{"compound": "monoclinic Sr6SeTe5", "space_group": "C2/m, #12", "system": "Bi_Te (site 1 of 3), on 1 of 15 sublattice sites", "method": "r²SCAN", "M_tot per cell [Bohr magnetons]": 1, "highest spin magnetic moment among all atomic sites [Bohr magnetons]": 0.520}
{"compound": "MgZnO2", "space_group": "P63mc", "system": "neutral Mg vacancy, 32-atom cell", "method": "PBEsol+SOC", "M_tot per cell [Bohr magnetons]": 1.993, "highest spin magnetic moment among all atomic sites [Bohr magnetons]": 0.392, "largest orbital moment magnitude on any atom [Bohr magnetons]": 0.006}
{"compound": "monoclinic SrCaAuN", "space_group": "P21/m, #11", "system": "Pb_Ca, on 1 of 8 sublattice sites", "method": "GGA-PBEsol", "remark": "doubtful: the moment doesn't fit the electron count, so bands are partly filled on this k-mesh", "M_tot per cell [Bohr magnetons]": 0.882, "highest spin magnetic moment among all atomic sites [Bohr magnetons]": 0.240}
{"compound": "perovskite YVO3", "space_group": "Pnma, #62", "system": "Cl_O (5-fold site), on 1 of 24 sublattice sites", "method": "r²SCAN", "M_tot per cell [Bohr magnetons]": 17, "highest spin magnetic moment among all atomic sites [Bohr magnetons]": 1.854}
{"compound": "cubic Ba2TiSnO6", "space_group": "Fm-3m, #225", "system": "neutral V_Ti, supercell of 40 atoms", "method": "r²SCAN", "M_tot per cell [Bohr magnetons]": 4, "highest spin magnetic moment among all atomic sites [Bohr magnetons]": 0.377}
{"compound": "trigonal W2MoSe2Te4", "space_group": "P3m1, #156", "system": "neutral V_W (next to 6 Se), supercell of 36 atoms", "method": "rev-vdW-DF2", "remark": "doubtful: the moment doesn't fit the electron count, so bands are partly filled on this k-mesh", "M_tot per cell [Bohr magnetons]": 1.419, "highest spin magnetic moment among all atomic sites [Bohr magnetons]": 0.265}
{"compound": "rhombohedral FeCuBi2O6", "space_group": "R3, #146", "system": "neutral V_O (3-fold site), supercell of 40 atoms", "method": "GGA-PBEsol", "remark": "not the ground state", "M_tot per cell [Bohr magnetons]": 12.01, "highest spin magnetic moment among all atomic sites [Bohr magnetons]": 2.749}
{"compound": "orthorhombic Zr3HfO8", "space_group": "Pmm2, #25", "system": "N_O (site 1 of 6), with 6.25% nitrogen", "method": "DFT-LDA", "M_tot per cell [Bohr magnetons]": 1, "highest spin magnetic moment among all atomic sites [Bohr magnetons]": 0.266}
{"compound": "orthorhombic Mg2SnGeN4", "space_group": "Pmn21, #31", "system": "Cu_Mg, on 1 of 8 sublattice sites", "method": "DFT-LDA", "M_tot per cell [Bohr magnetons]": 1, "highest spin magnetic moment among all atomic sites [Bohr magnetons]": 0.425}
{"compound": "2H-SiC", "system": "Cu_Si, on 1 of 36 sublattice sites", "method": "r2SCAN+D3(BJ)", "remark": "doubtful", "M_tot per cell [Bohr magnetons]": 3}
{"compound": "orthorhombic BaPbHf2O6", "space_group": "Amm2, #38", "system": "Ga_Pb, on 1 of 4 sublattice sites", "method": "r2SCAN+rVV10", "M_tot per cell [Bohr magnetons]": 1, "highest spin magnetic moment among all atomic sites [Bohr magnetons]": 0.216}
{"compound": "orthorhombic FeSi2", "system": "F_Si (site 1 of 2), on 1 of 16 sublattice sites", "method": "EV93", "M_tot per cell [Bohr magnetons]": 1.005, "highest spin magnetic moment among all atomic sites [Bohr magnetons]": 0.470}
{"compound": "cubic MgZn3Se4", "space_group": "P-43m, #215", "system": "neutral V_Zn, supercell of 32 atoms", "method": "r2SCAN+rVV10", "remark": "doubtful: the moment doesn't fit the electron count, so bands are partly filled on this k-mesh", "M_tot per cell [Bohr magnetons]": 0.918, "highest spin magnetic moment among all atomic sites [Bohr magnetons]": 0.119}
{"compound": "InN", "space_group": "F-43m", "system": "Ni substituting for In, 12.5% Ni", "method": "DFT-LDA", "remark": "doubtful: the moment doesn't fit the electron count, so bands are partly filled on this k-mesh", "M_tot per cell [Bohr magnetons]": 0.811, "highest spin magnetic moment among all atomic sites [Bohr magnetons]": 0.510}
{"compound": "Ti2Pd2InSb", "space_group": "Fdd2", "system": "neutral Ti interstitial, 24-atom cell", "method": "N12", "remark": "doubtful: the moment doesn't fit the electron count, so bands are partly filled on this k-mesh", "M_tot per cell [Bohr magnetons]": 3.881, "highest spin magnetic moment among all atomic sites [Bohr magnetons]": 1.062}
{"compound": "Al2PAs", "space_group": "R3m", "system": "neutral As vacancy (site 4 of 4), 48-atom cell", "method": "TASK", "M_tot per cell [Bohr magnetons]": 1, "highest spin magnetic moment among all atomic sites [Bohr magnetons]": 0.108}
{"compound": "rhombohedral CaNi4O8", "space_group": "R-3m, #166", "system": "Si_O (site 1 of 2), on 1 of 16 sublattice sites", "method": "r²SCAN", "remark": "doubtful: the moment doesn't fit the electron count, so bands are partly filled on this k-mesh", "M_tot per cell [Bohr magnetons]": 8.424, "highest spin magnetic moment among all atomic sites [Bohr magnetons]": 1.542}
{"compound": "tetragonal Zn2TiO4", "system": "Fe_Zn (4-fold site), on 1 of 8 sublattice sites", "method": "TASK", "M_tot per cell [Bohr magnetons]": 4, "highest spin magnetic moment among all atomic sites [Bohr magnetons]": 3.731}
{"compound": "ZrF4", "space_group": "I41/amd", "system": "Sb substituting for Zr, 1 in 8", "method": "DFT-LDA", "M_tot per cell [Bohr magnetons]": 1, "highest spin magnetic moment among all atomic sites [Bohr magnetons]": 0.293}
{"compound": "B1 PuSe", "system": "Ta_Pu, on 1 of 16 sublattice sites", "method": "HSE", "M_tot per cell [Bohr magnetons]": 84.75, "highest spin magnetic moment among all atomic sites [Bohr magnetons]": 5.169}
{"compound": "orthorhombic Li2H4O2BrI", "space_group": "Pmm2, #25", "system": "N_O (site 1 of 2), on 1 of 8 sublattice sites", "method": "r²SCAN", "M_tot per cell [Bohr magnetons]": 0.999, "highest spin magnetic moment among all atomic sites [Bohr magnetons]": 0.613}
{"compound": "monoclinic Ga3AlB4N8", "space_group": "Pm, #6", "system": "C_N (site 2 of 8), with 6.25% carbon", "method": "DFT-LDA", "remark": "doubtful", "M_tot per cell [Bohr magnetons]": 0.500, "highest spin magnetic moment among all atomic sites [Bohr magnetons]": 0.284}
{"compound": "rhombohedral TiGaF6", "space_group": "R-3, #148", "system": "neutral Cu_i, supercell of 32 atoms", "method": "HISS", "M_tot per cell [Bohr magnetons]": 3, "highest spin magnetic moment among all atomic sites [Bohr magnetons]": 0.793}
{"compound": "rhombohedral KScIn2Br6", "space_group": "R3, #146", "system": "neutral V_In (site 1 of 2), supercell of 30 atoms", "method": "MS0", "remark": "doubtful", "M_tot per cell [Bohr magnetons]": 1}